Simulation summary

gas-phase dissociation GeH2Et2 → GeH2Et + C2H5 / CCSD(T)//ωB97X-D3(BJ) (remark: not checked against measurements) / bond dissociation energy at 0 K: 3.24 eV
gas-phase dissociation GaH2(NEtMe) → GaH2 + NEtMe / B2GP-PLYP-D3(BJ)//ωB97X-D3(BJ) (remark: not checked against measurements) / bond dissociation energy at 0 K: 3.49 eV
the gas-phase dissociation IrO2Cl → IrOCl + O / ωB97M-V//ωB97X-D3(BJ) (remark: not checked against measurements) / bond dissociation energy at 0 K: 4.56 eV
dissociation of AsFBr into AsBr and F in the gas phase / PBE0-D3(BJ)//ωB97X-D3(BJ) (remark: not checked against measurements) / bond dissociation energy at 0 K: 4.23 eV